Calculated properties

With r2SCAN meta-GGA, we obtain for PdRhSc2 [Fm-3m, no. 225] an electronic density of states near the Fermi level (within about 0.2 eV) of 0.515 states/eV per atom, an avg. Fermi velocity vF of 6.388 10⁵ m/s, an unscreened plasma energy averaged over polarisation directions of 5.829 eV and a ⟨ρλ⟩ (orientational average) of 9.782 10⁻¹⁶ Ω m². With PBEsol+SOC, we obtain for Zn3AgLa2 [P-6m2, no. 187] a calculated electronic band gap of 0.00 eV.